DFT results

- Cu substituting for one N atom 2.4 Å below the N-terminated (10-11) surface of TaN in the ε phase: r2SCAN+rVV10 on rescaled rev-vdW-DF2 geometries (remark: the same calculation in rev-vdW-DF2 missed its lab check on pure metals) ΔE_sub for Cu replacing N, bulk Cu and gas-phase NH3 − 3/2 H2 references 6.06 eV, segregation energy E_seg with respect to the same type of site at a depth of 4.8 Å (negative if this site is favoured) -0.93 eV